At the HSE06 on r²SCAN geometries level, an O atom (bonded to 1 Ga and 2 Zn at 1.80 to 1.97 Å) in amorphous ternary oxide containing gallium and zinc in a mole ratio of 2 to 1 (defect-free, quenched sample 7) (remark: such values missed their lab check; a learned potential made the glass) shows an oxygen-17 quadrupolar coupling C_Q of 4.41 MHz.

According to HSE06 on r²SCAN geometries, an O atom (bonded to 2 In, 1 Ga and 1 Zn; 3.79 Å from the defect) at an O vacancy with one H 2.0 Å away (charge -1; as H on metal; the missing O was bonded to 3 In and 1 Ga; the metals nearest to the vacant site are Ga at 1.8 Å, In at 1.8 Å, In at 2.2 Å, In at 2.4 Å and Ga at 3.8 Å) in amorphous In-Ga-Zn oxide (In:Ga:Zn = 3:2:1) (remark: such values missed their lab check; a learned potential made the glass; it may ionize in a larger cell; metals trap two of the electrons, and in HSE06 such forms are almost never as stable as charge +1) has an oxygen-17 quadrupolar coupling C_Q of -2.83 MHz.